Calculated properties

gaseous ScS⁻, singlet, anion of: scandium monosulfide; ωB97X-D3(BJ); distance between the scandium and sulfur atoms: 2.171 angstrom